| Formula | Space group | Case | Theory | Remark | net spin moment [μB/atom] | lab value |
|---|---|---|---|---|---|---|
| orthorhombic manganese monoarsenide | Pnma | - | PBE | - | 0.81 | MnAs (phase not stated): saturation moment per atom = 1.7 μB (saturation moment at 0 K) |
| NiAs-type chromium monoantimonide | P6₃/mmc | - | LDA | doubtful: a reported test of magnetic order or of stability may not show what is said of it | 1.39 | - |
| FeCo2 | I4/mmm | (001) surface, 21.3 Å film | LDA | - | 1.82 | - |
| manganese aluminum germanide | - | (100) film, thickness of about 10 Å, with substitution of the outermost Mn by Cr | vdW-DF2 | - | 0.75 | - |